compound & space group & functional & remark & result \\
\hline
Ca3NbN3 & Cmcm & r²SCAN & - & high-frequency dielectric constant 9.34; ionic dielectric constant 9.76; refractive index 3.06; optical birefringence 1.606; reflectance R (hν < Eg) 0.257; αe 21.0 Å³ per formula unit \\
CH3LiO3 & Pna21 & r2SCAN+rVV10 and r2SCAN & signs depend on the cell's orientation & d15 -2.6 pC/N; d24 15.2 pC/N; d31 6.1 pC/N; d32 2.2 pC/N; d33 -8.7 pC/N \\